DFT results

At the r2SCAN+rVV10 level, KLi5Se3 [No. 44] shows a lowest optical vibration of 33 cm⁻¹, a highest vibration at Γ, with the longitudinal shift of 528 cm⁻¹ and a total width of the hyperbolic ranges of 249 cm⁻¹.
At the r2SCAN+rVV10 level, 1T-platinum diselenide [No. 164] shows an energy of formation of -0.44 eV per atom.
At the r2SCAN+D4 level, hexagonal gallium telluride [No. 194] shows a net moment of 0.00 μB per atom.
At the DD-r2SCANH with spin-orbit coupling level, YBr3 [P63/m] shows a calculated band gap of 4.94 eV.
According to r2SCAN+rVV10, LuOsC [No. 123] has a volume of 15.0 Å³ per atom.
According to r2SCAN meta-GGA, Mg3Co2Ge3 [No. 63] has a root-mean-square Fermi velocity of 4.00 10⁵ m/s.
At the r2SCAN+rVV10 level, CaInSe [No. 129] shows an energy of formation of -1.30 eV per atom.
According to r2SCAN meta-GGA, HfZrCu [No. 46] has a volume of 18.7 Å³ per atom.